PBEsol on rescaled r2SCAN geometries gives the Ru-Ti pair (Ru on Cu's site and Ti on Cu's site) in Cu [Fm-3m] (108-site supercell, 3.61 Å apart, on lattice sites 3.57 Å apart, sharing 4 host neighbours) (remark: the same calculation in r2SCAN missed its lab check on indium's pairs in Cu and Ag; the interaction reaches far, so further shells and periodic images may matter) a binding energy (positive for attraction) of 0.081 eV. r2SCAN predicts that the Al_Mo–S_Mo defect pair in Mo (molybdenum) [Im-3m, no. 229] (108-site supercell, 5.11 Å apart, on lattice sites 5.23 Å apart, sharing no host neighbours) (remark: this method missed its lab check on indium's pairs in Cu and Ag; may not be converged with the k-mesh) has a binding energy (positive for attraction) of 0.032 eV. PBEsol on rescaled r2SCAN geometries predicts that the H-O interstitial pair in Ru (ruthenium) [P63/mmc, no. 194] (96-site supercell, 4.14 Å apart, sharing no host neighbours, H beside 6 Ru, O beside 4 Ru) (remark: not checked against measurements) has a binding energy (positive for attraction) of -0.004 eV.